HSE06 predicts that the (100) surface of BaLaSi2 (space group Cmcm) (11.4 Å film) has a work function of 3.0 eV.